{"formula": "CrB2(10-11) surface", "sg": "R-3m", "xc": "DFT (r2SCAN)", "work function φ [eV]": 4.66, "expt.": "CrB2 (P6/mmm): work function = 3.36 eV (thermionic constant term, thermionic emission)"}